First-principles data

Within HSE06 on r2SCAN geometries, F-43m AlSb containing 5.4×10²⁰ cm⁻³ of C_Sb defects (3.12% of Sb sites) (periodically repeated neutral impurity, at the pure host's r2SCAN+rVV10 lattice constants, SOC not included) (remark: not checked against measurements) is found to have a doping-induced energy shift of the bottom level of the split CB edge manifold of -0.037 eV, a spectral weight of the lowest level of the split conduction band edge of 54 %, a shift with doping of the next-to-lowest level of the split conduction band minimum (CBM) of 0.073 eV and an unfolded spectral weight of the second-lowest component of the split conduction band minimum of 37 %.
Within r2SCAN meta-GGA, Zn<sub>2</sub>SnO<sub>4</sub> (P<sub>4122</sub>) with Sb replacing 12.5% of the Zn atoms, i.e. 3.1×10²¹ Sb atoms per cm³ (neutral dopant in a periodic supercell, site coordinated by 4 O, undoped r2SCAN lattice parameters, site symmetry 2, without SOC) (remark: not checked against measurements; its carriers are neither clearly free nor bound; the conduction band edge is ill-defined) is found to have a doping-induced energy shift of the bottom level of the split CB edge manifold of -1.920 eV, a spectral weight of the lowest level of the split conduction band edge of 35 %, a shift with doping of the next-to-lowest level of the split conduction band minimum (CBM) of 0.740 eV and an unfolded spectral weight of the second-lowest component of the split conduction band minimum of 50 %.
Within TASK on r2SCAN geometries, F-43m InSb containing 9.0×10²⁰ cm⁻³ of C_In defects (6.25% of In sites) (periodically repeated neutral impurity, at the pure host's r2SCAN+rVV10 lattice constants, SOC not included) (remark: not checked against measurements; its carriers are neither clearly free nor bound; the conduction band edge is ill-defined) is found to have a doping-induced energy shift of the bottom level of the split CB edge manifold of -0.918 eV, a spectral weight of the lowest level of the split conduction band edge of 60 %, a shift with doping of the next-to-lowest level of the split conduction band minimum (CBM) of 1.117 eV and an unfolded spectral weight of the second-lowest component of the split conduction band minimum of 36 %.
Within TASK on r2SCAN geometries, Ge (Fd-3m) with Se on 0.781% of the Ge sites (3.4×10²⁰ cm⁻³) (periodic array of neutral dopants, at the undoped r2SCAN lattice, no spin-orbit coupling, conduction band edge taken at L) (remark: not checked against measurements; its carriers are neither clearly free nor bound) is found to have a doping-induced energy shift of the bottom level of the split CB edge manifold of -0.619 eV, a spectral weight of the lowest level of the split conduction band edge of 9 %, a shift with doping of the next-to-lowest level of the split conduction band minimum (CBM) of -0.019 eV, an unfolded spectral weight of the second-lowest component of the split conduction band minimum of 74 %, an energy shift due to doping of the third-lowest-lying level of the split conduction band bottom of 0.207 eV and a share of spectral weight in the third-lowest sublevel of the split CBM of 9 %.
Within TASK on r2SCAN geometries, Pmc21 MgZnO<sub>2</sub> doped with 1.3×10^21 cm^-3 Sn on Zn sites (6.25% substitution) (ordered alloy, neutral dopants in a periodic supercell, undoped r2SCAN lattice parameters, without SOC) (remark: not checked against measurements; the conduction band edge is ill-defined) is found to have a doping-induced energy shift of the bottom level of the split CB edge manifold of -2.155 eV, a spectral weight of the lowest level of the split conduction band edge of 24 %, a shift with doping of the next-to-lowest level of the split conduction band minimum (CBM) of 0.455 eV and an unfolded spectral weight of the second-lowest component of the split conduction band minimum of 73 %.
3C-SiC (F-43m) with Zn on 3.12% of the C sites (1.5×10²¹ cm⁻³) (periodic array of neutral dopants, at the undoped r2SCAN lattice, no spin-orbit coupling) was studied in HSE06 on r2SCAN geometries (remark: not checked against measurements), where its dopant-induced shift of the lowest split conduction-band-edge level in the minority spin channel equals -0.039 eV, its spectral weight (SW) of the lowest-energy minority-spin level arising from CBM splitting equals 30 %, its minority-spin CB edge shift (doped − undoped), second-lowest split level equals 0.175 eV and its CBM spectral weight in the second lowest of its split levels (minority spin) equals 65 %.
Within r2SCAN meta-GGA, Sn-doped MgZnO<sub>2</sub> (Pmc2₁) with 3.12% of the Zn sites replaced by Sn (6.6×10²⁰ cm⁻³) (ordered alloy, neutral dopants in a periodic supercell, undoped r2SCAN lattice parameters, without SOC) (remark: not checked against measurements; the conduction band edge is ill-defined) is found to have a doping-induced energy shift of the bottom level of the split CB edge manifold of -0.943 eV, a spectral weight of the lowest level of the split conduction band edge of 34 %, a shift with doping of the next-to-lowest level of the split conduction band minimum (CBM) of 0.350 eV and an unfolded spectral weight of the second-lowest component of the split conduction band minimum of 65 %.
AlP (space group F-43m) doped with Ge to 1.5×10²¹ cm⁻³ (6.25% substitution of P) (neutral dopants arranged periodically, fixed undoped r2SCAN cell, without spin-orbit interaction) was studied in HSE06 on r2SCAN geometries (remark: not checked against measurements; its carriers are neither clearly free nor bound), where its doping-induced energy shift of the bottom level of the split CB edge manifold equals 0.024 eV, its spectral weight of the lowest level of the split conduction band edge equals 33 %, its shift with doping of the next-to-lowest level of the split conduction band minimum (CBM) equals 0.075 eV and its unfolded spectral weight of the second-lowest component of the split conduction band minimum equals 66 %.